Calculated properties

- bare CoSi2(111), ending in a Si-Co-Si trilayer, surface Co atom (bonded to 6 Si, and to O and W of the adsorbate; 0.5 Å below the adsorbate-free surface's top heavy atom) beside reacted WOCl4 (split into Cl2OW (on Co and Si), Cl (on Si) and Cl (on Co and Si)), coverage 0.91 per nm²: PBEsol ΔSCF on r2SCAN+rVV10 geometries (remark: its lab check passed, but had no case like this; its calibration, in a metal, may not carry over; other products may be lower) BE(Co 2p3/2) relative to the Fermi edge with single-line experimental calibration 778.40 eV
- pristine Co(0001), surface Co atom (bonded to 9 Co, and to C and Co of the adsorbate; level with the adsorbate-free surface's top heavy atom; one of 3 alike) beside the adsorbed product of the step CCTBA → CO* + C11H10Co2O5* (CCTBA dissociates at its Co-C bond), at a coverage of 1.19/nm²: RPBE ΔSCF on r2SCAN+rVV10 geometries (remark: its lab check passed, but had no case like this; its calibration, in a metal, may not carry over; the product may have lower forms; about the mean of a spin-split line) BE(Co 2p3/2) relative to the Fermi edge with single-line experimental calibration 778.28 eV